Computed values

Crystal & Space group & System & Theory & Mean electron mass [electron masses] \\
\hline
trigonal SrBa$_{2}$S$_{3}$ & P-3m1, #164 & - & r²SCAN & 0.44 \\
B2Al2P3Sb & Cm & - & GAM & 0.37 \\
thortveitite-type Mg$_{2}$As$_{2}$O$_{7}$ & - & under uniaxial strain of +2% in the [010] direction, other dimensions fixed & r²SCAN & 0.41 \\
KNbO3 & Amm2 & at 5 GPa & AM05 & 0.44 \\